Calculated properties

gaseous SiF4(thf)⁻ (doublet, in loosely held pieces, anion of: tetrafluoro(tetrahydrofuran)silicon) was studied in ωB97X-D3(BJ) (remark: the ion is at best metastable), where its minimum interatomic separation between Si and F equals 1.644 Å and its distance between Si and O equals 5.168 Å.
Within ωB97X-D3(BJ), gaseous SiF4(NH3)⁺ (doublet, in loosely held pieces, cation of: amminetetrafluorosilicon) is found to have a minimum interatomic separation between Si and F of 1.556 Å and a distance between Si and N of 4.343 Å.
gaseous SiF3Br⁻ (doublet, anion of: bromotrifluorosilane) was studied in ωB97X-D3(BJ), where its center-to-ligand d_min(Si–F) equals 1.627 Å, its maximum Si–F distance (central atom to ligand) equals 1.662 Å, its distance between Si and Br equals 2.546 Å, its smallest Br–Si–F bond angle equals 94 degrees, its maximum Br–Si–F valence angle equals 160 degrees and its smallest angle subtended at silicon by two bonded fluorine atoms equals 98 degrees.
gaseous SiF3I⁻ (doublet, anion of: trifluoroiodosilane) was studied in ωB97X-D3(BJ), where its center-to-ligand d_min(Si–F) equals 1.626 Å, its maximum Si–F distance (central atom to ligand) equals 1.654 Å, its distance between Si and I equals 2.806 Å, its smallest angle subtended at silicon by two bonded fluorine atoms equals 99 degrees, its largest ∠F–Si–F equals 103 degrees and its smallest F–Si–I bond angle equals 96 degrees.
Within ωB97X-D3(BJ), gaseous SiF4⁺ (doublet, cation of: silicon tetrafluoride) is found to have a center-to-ligand d_min(Si–F) of 1.526 Å, a maximum Si–F distance (central atom to ligand) of 1.647 Å, a smallest angle subtended at silicon by two bonded fluorine atoms of 75 degrees and a largest ∠F–Si–F of 119 degrees.
gaseous SiF3(O2CH)⁻ (doublet, anion of: trifluoro(formato)silane) was studied in ωB97X-D3(BJ), where its center-to-ligand d_min(Si–F) equals 1.626 Å, its maximum Si–F distance (central atom to ligand) equals 1.654 Å, its center-to-ligand d_min(Si–O) equals 1.716 Å, its maximum Si–O distance (central atom to ligand) equals 1.813 Å, its smallest angle subtended at silicon by two bonded fluorine atoms equals 94 degrees and its largest ∠F–Si–F equals 110 degrees.
Within ωB97X-D3(BJ), gaseous SiF4(PMe3) (name: tetrafluoro(trimethylphosphine)silicon) is found to have a center-to-ligand d_min(Si–F) of 1.613 Å, a maximum Si–F distance (central atom to ligand) of 1.618 Å, a distance between Si and P of 2.418 Å, a smallest angle subtended at silicon by two bonded fluorine atoms of 96 degrees, a largest ∠F–Si–F of 119 degrees and a smallest F–Si–P bond angle of 84 degrees.
Within ωB97X-D3(BJ), gaseous SiF3(OH)⁻ (doublet, anion of: trifluoro(hydroxy)silane) (remark: the ion is at best metastable) is found to have a center-to-ligand d_min(Si–F) of 1.647 Å, a maximum Si–F distance (central atom to ligand) of 1.721 Å, a distance between Si and O of 1.690 Å, a smallest angle subtended at silicon by two bonded fluorine atoms of 93 degrees, a largest ∠F–Si–F of 167 degrees and a smallest F–Si–O bond angle of 94 degrees.
Within ωB97X-D3(BJ), gaseous SiF4(NHMe2) (name: (dimethylamine)tetrafluorosilicon) is found to have a center-to-ligand d_min(Si–F) of 1.607 Å, a maximum Si–F distance (central atom to ligand) of 1.612 Å, a distance between Si and N of 2.068 Å, a smallest angle subtended at silicon by two bonded fluorine atoms of 96 degrees, a largest ∠F–Si–F of 120 degrees and a smallest F–Si–N bond angle of 84 degrees.